Q: What does DFT (PBEsol) give for tetragonal (P42/nmc) ZrO2 with Mg on 6.25% of the cation sites and compensating vacancies on 3.12% of the O sites (clamped to the polar phase's (001) plane at 0% biaxial strain, in its own lowest orientation, one quasi-random Zr30Mg2O62 cell) (remark: not checked against measurements; the tetragonal cell is distorted, and is tetragonal only on average)?
A: The pseudocubic lattice parameter, shortest axis is 5.056 Å, the intermediate edge length of the pseudocubic cell is 5.062 Å and the maximum pseudocubic lattice parameter is 5.228 Å.

Task: estimate the DFT (r2SCAN) result for vacancy-compensated Ga-doped Hf0.5Zr0.5O2 in the antipolar Pbca structure, 6.25% Ga on cation sites, 1.56% V_O on O sites (εxx = εyy = -3% referred to the polar phase's (001) plane, this phase's own lowest-energy orientation, one SQS realization, Hf15Zr15Ga2O63) (remark: not checked against measurements).
Answer: pseudocubic lattice parameter, shortest axis 4.887 Å, intermediate edge length of the pseudocubic cell 5.106 Å and maximum pseudocubic lattice parameter 5.275 Å

Q: What does DFT-LDA give for P42/nmc-phase ZrO2 whose cation sites are 6.25% In and whose O sites are 1.56% vacant, the vacancies compensating the dopant (εxx = εyy = 0% referred to the polar phase's (111) plane, this phase's own lowest-energy orientation, one SQS realization, Zr30In2O63) (remark: not checked against measurements)?
A: The pseudocubic lattice parameter, shortest axis is 5.040 Å, the intermediate edge length of the pseudocubic cell is 5.045 Å and the maximum pseudocubic lattice parameter is 5.130 Å.

Q: What does hybrid DFT (HSE06) give for (Al, V) co-doped monoclinic ZrO2 (P21/c) with 6.25% Al and 6.25% V on the cation sites (zero pressure, one Zr28Al2V2O64 SQS) (remark: not checked against measurements)?
A: The pseudocubic lattice parameter, shortest axis is 5.114 Å, the intermediate edge length of the pseudocubic cell is 5.122 Å and the maximum pseudocubic lattice parameter is 5.349 Å.

Task: estimate the DFT-LDA result for cation-anion co-doped m-ZrO2 (P21/c), La on 12.5% of cation sites, F on 6.25% of anion sites (zero pressure, one Zr28La4O60F4 SQS) (remark: not checked against measurements).
Answer: pseudocubic lattice parameter, shortest axis 5.196 Å, intermediate edge length of the pseudocubic cell 5.200 Å and maximum pseudocubic lattice parameter 5.341 Å

Task: estimate the hybrid DFT (HSE06) result for cation-anion co-doped m-Hf0.5Zr0.5O2 (P21/c), La on 6.25% of cation sites, F on 3.12% of anion sites (zero pressure, one Hf15Zr15La2O62F2 SQS) (remark: not checked against measurements).
Answer: pseudocubic lattice parameter, shortest axis 5.195 Å, intermediate edge length of the pseudocubic cell 5.209 Å and maximum pseudocubic lattice parameter 5.363 Å

Q: What does DFT (r2SCAN) give for Hf0.5Zr0.5O2:Sr (3.12 cat%) in the monoclinic P21/c phase with compensating V_O on 1.56% of sites (εxx = εyy = +3% referred to the polar phase's (111) plane, this phase's own lowest-energy orientation, one SQS realization, Zr16Hf15SrO63) (remark: not checked against measurements)?
A: The pseudocubic lattice parameter, shortest axis is 5.006 Å, the intermediate edge length of the pseudocubic cell is 5.183 Å and the maximum pseudocubic lattice parameter is 5.358 Å.

Task: estimate the DFT (r2SCAN) result for the tetragonal polymorph of ZrO2 (P42/nmc) with 12.5% of its cation sites taken by Y and 6.25% by Mo (zero pressure, one Zr26Y4Mo2O64 SQS) (remark: not checked against measurements).
Answer: pseudocubic lattice parameter, shortest axis 5.125 Å, intermediate edge length of the pseudocubic cell 5.140 Å and maximum pseudocubic lattice parameter 5.242 Å